| Formula | Symmetry | Case | Functional | Result |
|---|---|---|---|---|
| Y4AsP2 | No. 11 | neutral P_As defect, 28-atom host supercell | r2SCAN | mean radial displacement of the defect's first coordination shell (positive outward) -0.040 angstrom; maximum displacement of a host atom from its unrelaxed position 0.067 angstrom |
| Ag2CuSbTe4 | No. 121 | (100) face, 15.5 Å slab | r2SCAN | work function 5.0 eV |
| ZrPt5Zn4 | No. 123 | (110) face, 8.2 Å slab | r2SCAN | E_surf 1.7 J/m² |
| BaLaNO | Pca21 | neutral La vacancy, 32-atom cell, from the pure elements | PBEsol | formation energy E_f 7.6 eV |